First-principles data

r2SCAN meta-GGA predicts that rhombohedral YRu₂NiGa₄ in R3̄m, rhombohedral (on the lattice of YCo2NiGa4) has a bulk modulus K of 175 GPa.
PET-OMAD-S (machine-learned potential) predicts that Sc2ZnSnN4 in Pm has a bulk modulus K of 138 GPa.
DFT (PBEsol) gives CaAg6Pb2 in P4/mmm a bulk modulus K of 64 GPa.
MACE-MPA-0 (machine-learned potential) predicts that monoclinic BaCuSbTe₃ in P2₁/m, monoclinic has a bulk modulus K of 26 GPa.
r2SCAN meta-GGA predicts that AlB2NSb2 in P3m1 has a bulk modulus K of 113 GPa.
EAM (force field) gives tetragonal Ta₅Co₄Mo in P4/mmm, tetragonal a bulk modulus K of 172 GPa.
PET-MAD-S 1.6 (machine-learned potential) predicts that YPd in Pm-3m has a bulk modulus K of 80 GPa.
DFT (PBEsol) gives Ga2Al2NSb3 in C2 a bulk modulus K of 70 GPa.
r2SCAN meta-GGA predicts that tetragonal LiTaPt₂ in P4/mmm, tetragonal has a bulk modulus K of 142 GPa.
DFT (PBEsol) gives cubic HfFe₄Zr in F4̄3m, cubic (on the lattice of HfFe4Pd) a bulk modulus K of 194 GPa.
DFT (PBEsol) gives Fe3CoPtNi7 in Pmmm a bulk modulus K of 227 GPa.
HSE06 hybrid DFT predicts that triclinic CsHg in P1̄, triclinic has a bulk modulus K of 5 GPa.
DFT (PBEsol) gives tetragonal Fe₅Co₃ in I4/mmm, tetragonal a bulk modulus K of 223 GPa.
DFT (PBEsol) predicts that beta1-K₂UF₆ has a bulk modulus K of 49 GPa.
GAM gives tetragonal Cs₂CuBiCl₆ in I4/mmm, tetragonal (on the lattice of Cs2CuAuCl6) a bulk modulus K of 25 GPa.
SOGGA gives orthorhombic PdSiTe in Pca2₁, orthorhombic a bulk modulus K of 120 GPa.
PET-OMAD-S (machine-learned potential) predicts that tetragonal AgLiZnGeTe₄ in I4̄, tetragonal has a bulk modulus K of 37 GPa.
MACE-MPA-0 (machine-learned potential) gives hexagonal Dy₃Li₃Si₂Ge in P6̄2m, hexagonal a bulk modulus K of 57 GPa.
DFT (PBEsol) predicts that hexagonal MgZrPd₂ in P6₃/mmc, hexagonal has a bulk modulus K of 132 GPa.
DFT (PBEsol) gives MoCu3S4 in P-43m (on the lattice of MoCu3Se4) a bulk modulus K of 31 GPa.
r2SCAN meta-GGA gives monoclinic SrNi₂In₂ in C2/m, monoclinic a bulk modulus K of 61 GPa.
r2SCAN meta-GGA gives cubic Li₂MgSn in F4̄3m, cubic a bulk modulus K of 39 GPa.
PET-MAD-S 1.6 (machine-learned potential) gives monoclinic Au₂SnBi in Cm, monoclinic a bulk modulus K of 73 GPa.
DFT (PBEsol) predicts that hexagonal Pd₅Mg in P6̄2m, hexagonal has a bulk modulus K of 166 GPa.